DFT results

LDA gives MoReS4 in Pm a density of electronic states g(E) within roughly 0.2 eV on either side of the Fermi level of 0.457 states/eV per atom. PBEsol gives an ε-Cu3Sn(100) slab in Pmmn (thickness t = 6.4 Å) a density of electronic states g(E) within roughly 0.2 eV on either side of the Fermi level of 0.364 states/eV per atom.